compound	space group	theory	largest shear thickness coupling k2 [%]	largest clamped film e31f [C/m²]	largest harvesting figure [GPa]
YSi3N5	P212121	r²SCAN	5.6	1.18	9.2
Ga5Y3SiO14	#143	r²SCAN	17.5	2.08	19.2
Zn2SiO4	#121	r²SCAN	7.4	0.56	5.2
alpha-In2CdSe4	-	r²SCAN+rVV10 and r²SCAN	3.1	0.28	0.9
SrGa2O4	P21	r²SCAN	6.7	0.66	4.7
alpha-LiSiON	-	r²SCAN	3.4	0.48	4.1
AlGaZnTe3Se	#1	r²SCAN+rVV10 and r²SCAN	0.2	0.07	0.06
CaYO4	#8	r²SCAN and HSE06	1.2	0.39	1.7
Mn5MgO7F	#160	r²SCAN+U and HSE06	1.1	0.23	0.56
Mg3Fe3P4O16	#1	r²SCAN+U and HSE06	0.2	0.08	0.12
Ag3Sn2Ge3P6	I-43m	r²SCAN	0.0	0.00	0
ZnCd4O5	#79	r²SCAN	10.0	1.53	9.0